First-principles data

Y3Si5 contact on Si(001), with Te segregation by DFT (r2SCAN) => interface energy 0.84 J/m²
Sc2C(0001)/MgB9N(0001) by r2SCAN+rVV10 with HSE06 band edges (remark: this method failed a lab check: a barrier's change between two metals on one substrate) => electron barrier 1.21 eV, hole barrier 1.14 eV